Relaxed structures from a DFT study of Ti substituting for Si at the coincidence interface of Si-terminated CoSi2(111) with Ru(0001)

They can include metastable forms and reference structures, such as a clean host or a free molecule. Learned potentials proposed many of the starting structures, and made any amorphous part.

A periodic cell (Co35Ru52Si69Ti), relaxed in r2SCAN with the first 34 atoms held:
157
Lattice="9.3964 3.255 0 -7.5171 6.51 0 5.6379 -1.085 23.7908" pbc="T T T"
Ru 3.912 2.855 18.976
Ru 2.38 4.944 18.976
Ru 4.955 5.226 18.976
Ru 8.289 0.727 19.127
Ru 1.214 2.445 19.085
Ru 6.659 3.095 19.085
Ru 12.126 3.571 19.127
Ru 7.745 5.472 19.127
Ru 3.374 7.486 19.085
Ru 5.478 0.576 19.239
Ru -0.377 4.727 19.239
Ru 6.146 7.722 19.239
Ru 9.387 3.257 19.702
Si 7.393 1.989 21.032
Si 11.482 2.164 21.032
Si -1.889 5.427 21.043
Si 9.285 5.617 21.032
Si 3.792 1.95 21.06
Si 1.656 5.5 21.06
Si 5.798 5.575 21.06
Co 3.749 4.342 21.362
Co 9.461 1.158 21.522
Co 7.531 4.242 21.522
Co 11.167 4.371 21.522
Co 5.596 1.034 21.928
Co -0.04 4.396 21.928
Co 5.69 7.596 21.928
Si 1.897 3.27 22.482
Si 5.603 3.274 22.482
Si 9.387 3.257 22.494
Si 3.747 6.482 22.482
Si 7.528 0.05 22.628
Si 13.093 3.25 22.628
Si 7.539 6.47 22.628
Si -1.888 5.428 0.125
Si 3.773 2.184 0.171
Si 1.871 5.404 0.171
Si 5.609 5.441 0.171
Si -0.011 2.174 0.364
Si -5.645 5.431 0.364
Si -0.007 8.681 0.364
Co -3.722 4.331 0.973
Co 3.751 4.341 0.959
Co -0.022 4.388 0.975
Co -1.919 7.563 0.975
Co 1.913 1.113 1.076
Co 7.465 4.366 1.076
Co 1.872 7.548 1.075
Si 5.598 3.233 1.783
Si -1.873 3.281 1.816
Si 1.867 3.296 1.779
Si 9.387 3.256 1.808
Si -3.752 6.485 1.817
Si -0.036 6.511 1.821
Si 3.786 6.494 1.778
Si -3.761 4.343 3.307
Si -0.005 4.35 3.308
Si 3.757 4.343 3.285
Si -1.889 7.594 3.308
Si 1.886 1.085 3.358
Si 7.506 4.353 3.358
Si 1.865 7.588 3.357
Co -1.888 3.274 4.112
Co 1.888 3.265 4.066
Co 5.62 3.257 4.075
Co 9.389 3.254 4.085
Co -3.749 6.507 4.115
Co -0.019 6.503 4.121
Co 3.754 6.5 4.067
Si 0.002 2.179 4.807
Si 7.501 2.171 4.827
Si 3.755 8.671 4.82
Si 3.757 2.171 4.88
Si -1.887 5.425 4.91
Si 1.875 5.42 4.874
Si 5.626 5.428 4.868
Si -1.917 3.279 6.405
Si 1.917 3.263 6.363
Si 5.615 3.284 6.366
Si 9.39 3.255 6.36
Si -3.731 6.531 6.407
Si -0.002 6.471 6.41
Si 3.739 6.495 6.36
Co 7.466 2.149 7.116
Co 0.009 2.222 7.078
Co 3.786 8.665 7.102
Co 3.791 2.207 7.219
Co -1.884 5.421 7.25
Co 1.895 5.386 7.206
Co 5.579 5.442 7.196
Si 1.879 1.088 7.818
Si 7.51 4.359 7.779
Si 1.878 7.594 7.819
Si 5.598 1.059 8.026
Si 0.003 4.367 8.02
Si 5.644 7.582 8.015
Si 3.754 4.342 8.066
Si 0.021 2.2 9.31
Si 3.812 8.684 9.348
Si 7.438 2.06 9.354
Si 3.771 2.209 9.507
Si -1.888 5.402 9.536
Si 1.919 5.433 9.489
Si 5.597 5.399 9.485
Co 1.851 1.075 10.043
Co 7.595 4.22 9.983
Co 1.886 7.691 10.045
Co 5.664 7.559 10.443
Co 5.558 1.024 10.476
Co 0.033 4.463 10.453
Co 3.748 4.339 10.622
Si 1.699 3.075 10.941
Si 5.88 3.209 10.936
Si 3.658 6.748 10.945
Si 3.556 -0.008 10.952
Si 9.414 3.291 10.976
Ti 7.612 6.233 11.032
Si 0.119 6.701 10.973
Ru -1.884 5.436 12.274
Ru 2.016 8.113 12.745
Ru 1.369 0.971 12.752
Ru 7.867 3.955 12.75
Ru 4.118 1.194 12.911
Ru 6.726 1.452 12.87
Ru -0.189 3.232 12.892
Ru 0.836 5.595 12.922
Ru 6.208 6.24 12.932
Ru 4.762 8.378 12.872
Ru 2.543 3.455 13.025
Ru 5.116 3.745 13.014
Ru 3.573 5.826 13.023
Ru 2.742 0.244 14.923
Ru 6.699 3.012 14.94
Ru 9.387 3.257 14.87
Ru 7.796 5.524 14.918
Ru 0.702 7.267 14.92
Ru 3.42 7.569 14.941
Ru 5.505 0.454 14.954
Ru 1.125 2.438 14.962
Ru 3.924 2.7 15.031
Ru -0.507 4.764 14.969
Ru 2.239 5.014 15.035
Ru 5.072 5.291 15.047
Ru 6.239 7.81 14.968
Ru 9.506 1.721 17.041
Ru 2.417 3.376 16.971
Ru 5.255 3.666 16.974
Ru 7.991 3.925 17.039
Ru 10.654 4.124 17.05
Ru 3.57 5.987 16.971
Ru 4.072 1.116 17.057
Ru 6.792 1.425 17.079
Ru -0.305 3.169 17.082
Ru -1.889 5.429 17.137
Ru 0.791 5.675 17.056
Ru 6.374 6.235 17.057
Ru 4.752 8.44 17.081

A slab (Co35Ru52Si69Ti), relaxed in r2SCAN with the first 34 atoms held:
157
Lattice="9.3964 3.255 0 -7.5171 6.51 0 0 0 34.78" pbc="T T F"
Ru 3.912 2.855 12.574
Ru 2.38 4.944 12.574
Ru 4.955 5.226 12.574
Ru -1.651 2.217 12.725
Ru 1.214 2.445 12.683
Ru 6.659 3.095 12.683
Ru -4.788 6.826 12.725
Ru 0.772 7.237 12.725
Ru 3.374 7.486 12.683
Ru -3.25 4.467 12.837
Ru -0.377 4.727 12.837
Ru -2.039 7.086 12.837
Ru 9.387 3.257 13.3
Si -0.111 2.362 14.631
Si -5.432 5.419 14.631
Si -1.889 5.427 14.641
Si -0.124 8.499 14.631
Si 3.792 1.951 14.658
Si 1.656 5.5 14.658
Si 5.798 5.575 14.658
Co 3.749 4.342 14.96
Co 1.771 1.116 15.12
Co 7.531 4.242 15.12
Co 1.944 7.668 15.12
Co -3.706 4.341 15.526
Co -0.04 4.396 15.526
Co -1.921 7.544 15.526
Si 1.897 3.27 16.08
Si 5.603 3.274 16.08
Si 9.387 3.257 16.092
Si 3.747 6.482 16.08
Si -1.857 3.215 16.226
Si -3.821 6.505 16.226
Si 0.011 6.56 16.226
Ru 1.298 0.908 6.505
Ru -3.038 2.942 6.518
Ru -0.306 3.17 6.52
Ru 2.449 3.412 6.504
Ru 5.206 3.676 6.503
Ru 7.95 3.932 6.504
Ru -4.63 5.183 6.52
Ru -1.886 5.425 6.523
Ru 0.841 5.671 6.517
Ru 3.6 5.933 6.504
Ru -3.463 7.665 6.517
Ru -0.722 7.923 6.519
Ru 2.006 8.181 6.505
Ru -1.592 2.255 8.54
Ru 1.123 2.482 8.517
Ru 3.912 2.736 8.514
Ru 6.674 2.993 8.517
Ru 9.387 3.256 8.534
Ru 2.28 5.003 8.514
Ru 5.059 5.282 8.514
Ru -4.779 6.754 8.539
Ru 0.709 7.266 8.539
Ru 3.455 7.546 8.518
Ru -3.184 4.534 8.562
Ru -0.466 4.75 8.563
Ru -2.012 6.995 8.561
Ru 2.43 3.394 10.542
Ru 5.231 3.674 10.542
Ru 3.588 5.96 10.542
Ru -3.04 2.961 10.634
Ru 0.824 5.664 10.635
Ru -3.448 7.659 10.634
Ru 1.266 0.893 10.66
Ru -0.296 3.168 10.681
Ru 7.978 3.916 10.662
Ru -4.642 5.178 10.682
Ru -1.889 5.428 10.723
Ru -0.728 7.937 10.682
Ru 2.003 8.217 10.661
Si 3.747 4.342 17.512
Si 1.847 1.097 17.56
Si 7.509 4.319 17.562
Si 1.889 7.611 17.564
Si -3.769 4.339 17.752
Si -0.009 4.345 17.755
Si -1.897 7.599 17.755
Co 1.915 3.24 18.365
Co 5.614 3.307 18.366
Co 9.386 3.258 18.358
Co 3.714 6.476 18.366
Co -1.887 3.21 18.472
Co -3.815 6.531 18.472
Co 0.025 6.539 18.474
Si 0.024 2.156 19.179
Si 3.767 2.195 19.202
Si -5.68 5.399 19.18
Si -1.891 5.427 19.212
Si 1.879 5.396 19.199
Si 5.599 5.432 19.208
Si -0.019 8.722 19.178
Si 1.873 3.252 20.699
Si 5.625 3.267 20.703
Si 9.388 3.253 20.689
Si 3.739 6.507 20.703
Si -1.888 3.253 20.76
Si -3.77 6.516 20.758
Si -0.012 6.512 20.769
Co 0 2.158 21.473
Co 3.751 2.182 21.495
Co -5.656 5.42 21.476
Co -1.895 5.426 21.499
Co 1.867 5.412 21.488
Co 5.617 5.429 21.503
Co -0.009 8.695 21.471
Si 1.872 1.08 22.247
Si 7.504 4.345 22.249
Si -3.776 4.34 22.258
Si -0.014 4.331 22.262
Si 3.746 4.344 22.256
Si -1.884 7.602 22.261
Si 1.862 7.589 22.254
Si -0.007 2.141 23.778
Si 3.723 2.187 23.791
Si -5.626 5.439 23.778
Si -1.9 5.416 23.797
Si 1.878 5.419 23.794
Si 5.624 5.428 23.805
Si -0.013 8.697 23.783
Co 1.871 1.081 24.558
Co -3.78 4.336 24.561
Co -0.009 4.297 24.565
Co 3.756 4.339 24.559
Co 7.504 4.353 24.553
Co -1.925 7.614 24.564
Co 1.899 7.617 24.558
Si 9.379 3.26 25.347
Si -1.894 3.258 25.359
Si 1.876 3.252 25.354
Si 5.634 3.256 25.354
Si -3.769 6.502 25.36
Ti -0.012 6.513 25.401
Si 3.744 6.506 25.356
Si 1.868 1.084 26.867
Si -3.761 4.336 26.862
Si -0.007 4.303 26.902
Si 3.745 4.35 26.862
Si 7.498 4.337 26.858
Si -1.928 7.608 26.904
Si 1.898 7.617 26.902
Co -0.017 0.022 27.639
Co 1.89 3.246 27.645
Co 5.615 3.266 27.646
Co 3.761 6.512 27.648
Co -1.894 3.241 27.653
Co -3.789 6.494 27.652
Co -0.012 6.51 27.733
Si -0.003 2.181 28.306
Si 3.753 2.157 28.31
Si -5.667 5.428 28.306
Si -1.903 5.416 28.307
Si 1.88 5.421 28.303
Si 5.626 5.426 28.308
Si -0.017 8.697 28.299

A slab (Co35Ru52Si69Ti), relaxed in r2SCAN with the first 34 atoms held:
157
Lattice="9.3964 3.255 0 -7.5171 6.51 0 0 0 34.78" pbc="T T F"
Ru 3.912 2.855 12.574
Ru 2.38 4.944 12.574
Ru 4.955 5.226 12.574
Ru -1.651 2.217 12.725
Ru 1.214 2.445 12.683
Ru 6.659 3.095 12.683
Ru -4.788 6.826 12.725
Ru 0.772 7.237 12.725
Ru 3.374 7.486 12.683
Ru -3.25 4.467 12.837
Ru -0.377 4.727 12.837
Ru -2.039 7.086 12.837
Ru 9.387 3.257 13.3
Si -0.111 2.362 14.631
Si -5.432 5.419 14.631
Si -1.889 5.427 14.641
Si -0.124 8.499 14.631
Si 3.792 1.951 14.658
Si 1.656 5.5 14.658
Si 5.798 5.575 14.658
Co 3.749 4.342 14.96
Co 1.771 1.116 15.12
Co 7.531 4.242 15.12
Co 1.944 7.668 15.12
Co -3.706 4.341 15.526
Co -0.04 4.396 15.526
Co -1.921 7.544 15.526
Si 1.897 3.27 16.08
Si 5.603 3.274 16.08
Si 9.387 3.257 16.092
Si 3.747 6.482 16.08
Si -1.857 3.215 16.226
Si -3.821 6.505 16.226
Si 0.011 6.56 16.226
Ru 1.298 0.908 6.505
Ru -3.038 2.942 6.517
Ru -0.306 3.17 6.52
Ru 2.449 3.412 6.504
Ru 5.206 3.677 6.503
Ru 7.95 3.932 6.504
Ru -4.63 5.183 6.52
Ru -1.886 5.425 6.523
Ru 0.841 5.671 6.517
Ru 3.6 5.933 6.504
Ru -3.463 7.665 6.517
Ru -0.722 7.923 6.519
Ru 2.006 8.182 6.504
Ru -1.592 2.255 8.539
Ru 1.123 2.482 8.517
Ru 3.912 2.736 8.514
Ru 6.674 2.994 8.517
Ru 9.387 3.256 8.533
Ru 2.28 5.003 8.514
Ru 5.059 5.282 8.514
Ru -4.779 6.754 8.539
Ru 0.709 7.266 8.539
Ru 3.455 7.546 8.518
Ru -3.184 4.534 8.562
Ru -0.466 4.75 8.562
Ru -2.012 6.995 8.561
Ru 2.43 3.394 10.542
Ru 5.231 3.674 10.542
Ru 3.588 5.96 10.542
Ru -3.04 2.961 10.634
Ru 0.824 5.664 10.635
Ru -3.448 7.659 10.634
Ru 1.266 0.893 10.66
Ru -0.296 3.168 10.681
Ru 7.978 3.916 10.661
Ru -4.642 5.178 10.681
Ru -1.888 5.429 10.723
Ru -0.728 7.937 10.682
Ru 2.003 8.217 10.66
Si 3.747 4.342 17.513
Si 1.849 1.096 17.563
Si 7.509 4.318 17.562
Si 1.889 7.611 17.562
Si -3.767 4.337 17.752
Si -0.007 4.346 17.752
Si -1.894 7.599 17.752
Co 1.915 3.242 18.365
Co 5.615 3.305 18.366
Co 9.386 3.256 18.359
Co 3.712 6.477 18.367
Co -1.884 3.21 18.474
Co -3.809 6.528 18.473
Co 0.027 6.54 18.474
Si 0.027 2.156 19.181
Si 3.766 2.192 19.199
Si -5.678 5.4 19.18
Si -1.889 5.425 19.213
Si 1.878 5.397 19.201
Si 5.6 5.432 19.203
Si -0.019 8.721 19.18
Si 1.877 3.251 20.701
Si 5.628 3.266 20.702
Si 9.386 3.254 20.693
Si 3.74 6.506 20.704
Si -1.889 3.253 20.762
Si -3.77 6.509 20.759
Si -0.009 6.512 20.762
Co 0.002 2.16 21.475
Co 3.755 2.176 21.487
Co -5.66 5.416 21.474
Co -1.888 5.424 21.502
Co 1.87 5.415 21.492
Co 5.617 5.429 21.495
Co -0.01 8.693 21.474
Si 1.873 1.077 22.242
Si 3.747 4.338 22.248
Si 7.507 4.344 22.247
Si -3.776 4.341 22.254
Si -0.008 4.328 22.254
Si -1.885 7.599 22.25
Si 1.862 7.592 22.251
Si -0.007 2.157 23.787
Si 3.751 2.168 23.79
Si -5.653 5.415 23.787
Si -1.883 5.426 23.802
Si 1.865 5.423 23.799
Si 5.619 5.429 23.799
Si -0.006 8.685 23.787
Co 1.878 1.078 24.54
Co 3.745 4.331 24.544
Co 7.499 4.346 24.549
Co -1.889 7.599 24.548
Co -3.764 4.344 24.555
Co -0.011 4.324 24.555
Co 1.863 7.59 24.559
Si 1.869 3.243 25.344
Si -1.891 3.253 25.348
Si 5.628 3.254 25.345
Si 9.388 3.258 25.338
Si -0.02 6.5 25.348
Si 3.751 6.501 25.342
Si -3.764 6.508 25.35
Si 1.877 1.064 26.84
Si 3.727 4.338 26.841
Si -1.879 7.608 26.842
Si -3.774 4.339 26.853
Si -0.009 4.341 26.853
Si 7.508 4.335 26.85
Ti 1.866 7.588 27.023
Co 1.863 3.216 27.639
Co 5.6 3.275 27.64
Co -3.737 6.52 27.647
Co -0.001 0.048 27.659
Co -1.889 3.252 27.652
Co -0.062 6.488 27.671
Co 3.788 6.47 27.663
Si -0.026 2.224 28.32
Si 3.748 2.167 28.283
Si 1.855 5.332 28.323
Si -1.936 5.376 28.326
Si 5.689 5.407 28.321
Si -5.569 5.455 28.32
Si -0.081 8.734 28.32

A slab (Co35Ru52Si69Ti), relaxed in r2SCAN with the first 34 atoms held:
157
Lattice="9.3964 3.255 0 -7.5171 6.51 0 0 0 34.78" pbc="T T F"
Ru 3.912 2.855 12.574
Ru 2.38 4.944 12.574
Ru 4.955 5.226 12.574
Ru -1.651 2.217 12.725
Ru 1.214 2.445 12.683
Ru 6.659 3.095 12.683
Ru -4.788 6.826 12.725
Ru 0.772 7.237 12.725
Ru 3.374 7.486 12.683
Ru -3.25 4.467 12.837
Ru -0.377 4.727 12.837
Ru -2.039 7.086 12.837
Ru 9.387 3.257 13.3
Si -0.111 2.362 14.631
Si -5.432 5.419 14.631
Si -1.889 5.427 14.641
Si -0.124 8.499 14.631
Si 3.792 1.951 14.658
Si 1.656 5.5 14.658
Si 5.798 5.575 14.658
Co 3.749 4.342 14.96
Co 1.771 1.116 15.12
Co 7.531 4.242 15.12
Co 1.944 7.668 15.12
Co -3.706 4.341 15.526
Co -0.04 4.396 15.526
Co -1.921 7.544 15.526
Si 1.897 3.27 16.08
Si 5.603 3.274 16.08
Si 9.387 3.257 16.092
Si 3.747 6.482 16.08
Si -1.857 3.215 16.226
Si -3.821 6.505 16.226
Si 0.011 6.56 16.226
Ru 1.298 0.908 6.505
Ru -3.038 2.942 6.517
Ru -0.306 3.17 6.52
Ru 2.449 3.412 6.503
Ru 5.206 3.677 6.503
Ru 7.95 3.932 6.504
Ru -4.63 5.183 6.52
Ru -1.886 5.425 6.523
Ru 0.841 5.671 6.517
Ru 3.6 5.933 6.504
Ru -3.463 7.665 6.517
Ru -0.722 7.923 6.518
Ru 2.006 8.181 6.504
Ru -1.592 2.255 8.539
Ru 1.123 2.482 8.517
Ru 3.912 2.736 8.513
Ru 6.674 2.994 8.517
Ru 9.387 3.256 8.533
Ru 2.28 5.003 8.514
Ru 5.059 5.282 8.514
Ru -4.779 6.754 8.539
Ru 0.709 7.266 8.539
Ru 3.455 7.546 8.518
Ru -3.184 4.534 8.562
Ru -0.466 4.75 8.562
Ru -2.012 6.995 8.561
Ru 2.43 3.394 10.542
Ru 5.231 3.674 10.542
Ru 3.588 5.96 10.542
Ru -3.04 2.961 10.634
Ru 0.824 5.664 10.634
Ru -3.448 7.659 10.634
Ru 1.266 0.893 10.66
Ru -0.296 3.168 10.681
Ru 7.978 3.916 10.661
Ru -4.642 5.178 10.681
Ru -1.888 5.429 10.723
Ru -0.728 7.937 10.682
Ru 2.003 8.217 10.661
Si 3.748 4.342 17.513
Si 1.849 1.098 17.563
Si 7.509 4.319 17.562
Si 1.889 7.611 17.562
Si -3.768 4.337 17.752
Si -0.008 4.347 17.752
Si -1.895 7.598 17.753
Co 1.915 3.244 18.366
Co 5.616 3.305 18.367
Co 9.386 3.257 18.361
Co 3.713 6.477 18.368
Co -1.884 3.211 18.474
Co -3.812 6.529 18.472
Co 0.027 6.541 18.474
Si 0.027 2.158 19.182
Si 3.765 2.192 19.205
Si -5.679 5.401 19.183
Si -1.891 5.427 19.214
Si 1.878 5.398 19.204
Si 5.6 5.432 19.204
Si -0.018 8.721 19.183
Si 1.876 3.252 20.702
Si 5.627 3.267 20.702
Si 9.386 3.258 20.694
Si 3.74 6.505 20.704
Si -1.89 3.254 20.761
Si -3.772 6.51 20.758
Si -0.012 6.512 20.762
Co -0.002 2.164 21.479
Co 3.755 2.176 21.494
Co -5.663 5.417 21.478
Co -1.89 5.423 21.506
Co 1.869 5.417 21.498
Co 5.617 5.43 21.499
Co -0.011 8.693 21.479
Si 1.872 1.079 22.24
Si 3.746 4.338 22.248
Si 7.506 4.344 22.247
Si -1.886 7.6 22.249
Si -3.781 4.342 22.254
Si -0.008 4.332 22.256
Si 1.861 7.593 22.251
Si -0.015 2.167 23.785
Si 3.749 2.168 23.795
Si -5.656 5.416 23.787
Si -1.889 5.419 23.8
Si 1.86 5.423 23.799
Si 5.625 5.431 23.798
Si -0.009 8.686 23.787
Co 1.863 1.078 24.537
Co 3.747 4.344 24.543
Co -1.883 7.59 24.545
Co -3.772 4.342 24.563
Co -0.013 4.331 24.565
Co 7.502 4.343 24.558
Co 1.861 7.591 24.561
Si 1.883 3.24 25.317
Si 5.614 3.244 25.317
Si -1.895 3.253 25.349
Si 9.385 3.253 25.334
Si -3.769 6.525 25.32
Si -0.014 6.505 25.35
Si 3.743 6.507 25.34
Si 1.862 1.076 26.846
Si -3.769 4.322 26.857
Si -0.034 4.342 26.858
Si 3.741 4.343 26.852
Si 7.515 4.351 26.854
Si -1.887 7.592 26.851
Si 1.862 7.592 26.857
Co 1.872 3.239 27.605
Co -1.895 3.251 27.646
Co 5.61 3.253 27.606
Co -3.766 6.52 27.609
Co 0.007 6.496 27.641
Co 3.74 6.53 27.628
Co 1.845 9.749 27.622
Si -0.004 2.17 28.273
Si -5.632 5.45 28.27
Si -1.903 5.428 28.278
Si 1.877 5.389 28.274
Si 5.621 5.412 28.274
Si -0.047 8.682 28.273
Ti 3.744 2.166 28.487

A slab (Co35Ru52Si69Ti), relaxed in r2SCAN with the first 34 atoms held:
157
Lattice="9.3964 3.255 0 -7.5171 6.51 0 0 0 34.78" pbc="T T F"
Ru 3.912 2.855 12.574
Ru 2.38 4.944 12.574
Ru 4.955 5.226 12.574
Ru -1.651 2.217 12.725
Ru 1.214 2.445 12.683
Ru 6.659 3.095 12.683
Ru -4.788 6.826 12.725
Ru 0.772 7.237 12.725
Ru 3.374 7.486 12.683
Ru -3.25 4.467 12.837
Ru -0.377 4.727 12.837
Ru -2.039 7.086 12.837
Ru 9.387 3.257 13.3
Si -0.111 2.362 14.631
Si -5.432 5.419 14.631
Si -1.889 5.427 14.641
Si -0.124 8.499 14.631
Si 3.792 1.951 14.658
Si 1.656 5.5 14.658
Si 5.798 5.575 14.658
Co 3.749 4.342 14.96
Co 1.771 1.116 15.12
Co 7.531 4.242 15.12
Co 1.944 7.668 15.12
Co -3.706 4.341 15.526
Co -0.04 4.396 15.526
Co -1.921 7.544 15.526
Si 1.897 3.27 16.08
Si 5.603 3.274 16.08
Si 9.387 3.257 16.092
Si 3.747 6.482 16.08
Si -1.857 3.215 16.226
Si -3.821 6.505 16.226
Si 0.011 6.56 16.226
Ti 3.884 2.76 4.804
Ru 2.355 3.461 6.449
Ru 1.287 0.898 6.486
Ru -3.051 2.932 6.513
Ru -0.298 3.166 6.517
Ru 5.279 3.725 6.451
Ru 7.942 3.942 6.5
Ru -4.625 5.181 6.517
Ru -1.894 5.435 6.52
Ru 0.826 5.66 6.515
Ru 3.589 5.943 6.482
Ru -3.456 7.576 6.47
Ru -0.712 7.925 6.502
Ru 2.009 8.179 6.5
Ru -1.601 2.257 8.541
Ru 1.121 2.457 8.53
Ru 3.907 2.736 8.51
Ru 6.678 2.974 8.53
Ru 9.384 3.25 8.529
Ru 2.297 5.019 8.524
Ru 5.035 5.295 8.521
Ru -4.804 6.764 8.549
Ru 0.714 7.268 8.539
Ru 3.448 7.548 8.518
Ru -3.18 4.537 8.565
Ru -0.468 4.743 8.565
Ru -1.992 7.005 8.574
Ru 2.429 3.393 10.537
Ru 5.227 3.677 10.535
Ru -3.041 2.961 10.633
Ru 0.82 5.664 10.632
Ru 3.586 5.962 10.556
Ru -3.451 7.659 10.629
Ru 1.263 0.888 10.678
Ru -0.3 3.167 10.68
Ru 7.977 3.917 10.66
Ru -4.643 5.176 10.677
Ru -1.89 5.425 10.721
Ru -0.729 7.937 10.693
Ru 2 8.218 10.662
Si 3.75 4.342 17.515
Si 1.847 1.098 17.564
Si 7.51 4.316 17.561
Si 1.888 7.61 17.566
Si -3.772 4.336 17.752
Si -0.008 4.347 17.752
Si -1.896 7.595 17.754
Co 1.915 3.248 18.367
Co 5.619 3.3 18.367
Co 9.386 3.256 18.361
Co 3.711 6.476 18.369
Co -1.886 3.21 18.466
Co -3.818 6.526 18.472
Co 0.025 6.539 18.476
Si 0.024 2.157 19.177
Si 3.764 2.191 19.195
Si -5.683 5.397 19.2
Si -1.893 5.424 19.208
Si 1.875 5.402 19.218
Si 5.599 5.429 19.199
Si -0.015 8.717 19.195
Si -1.891 3.25 20.748
Si 1.876 3.263 20.701
Si 5.639 3.256 20.701
Si 3.735 6.502 20.704
Si 1.868 9.76 20.692
Si -3.789 6.498 20.756
Si -0.009 6.51 20.762
Co 0.001 2.162 21.469
Co 3.753 2.172 21.479
Co -5.681 5.401 21.508
Co -1.896 5.421 21.494
Co 1.865 5.431 21.525
Co 5.617 5.423 21.489
Co 0.005 8.681 21.505
Si 1.871 1.076 22.224
Si -3.78 4.334 22.24
Si -0.016 4.329 22.238
Si 3.747 4.334 22.232
Si 7.509 4.345 22.231
Si -1.889 7.596 22.231
Si 1.859 7.588 22.35
Si -0.005 2.159 23.777
Si 3.75 2.168 23.776
Si -5.657 5.405 23.804
Si -1.889 5.429 23.791
Si 1.856 5.431 23.816
Si 5.615 5.424 23.789
Si 0 8.685 23.803
Co 1.88 1.072 24.52
Co -3.763 4.333 24.544
Co -0.022 4.325 24.542
Co 3.736 4.332 24.528
Co 7.503 4.352 24.535
Co -1.886 7.603 24.527
Co 1.861 7.591 24.707
Si -0.014 0.02 25.284
Si 1.861 3.232 25.303
Si -1.893 3.251 25.326
Si 5.619 3.263 25.303
Si -3.753 6.508 25.307
Si -0.032 6.488 25.296
Si 3.763 6.498 25.296
Si 1.876 1.012 26.819
Si -3.776 4.343 26.839
Si -0.006 4.336 26.838
Si 7.503 4.328 26.833
Si 3.683 4.36 26.825
Si -1.838 7.63 26.822
Co 0.162 6.607 27.535
Co 3.57 6.604 27.535
Co 1.868 9.553 27.523
Co -1.892 3.248 27.612
Co 1.829 3.156 27.587
Co 5.566 3.33 27.587
Co -3.673 6.519 27.592
Si -0.019 1.994 28.195
Si 3.747 2.165 28.212
Si 1.857 5.287 28.222
Si -5.533 5.478 28.223
Si -1.745 5.496 28.2
Si 5.485 5.509 28.197
Si -0.12 8.749 28.218
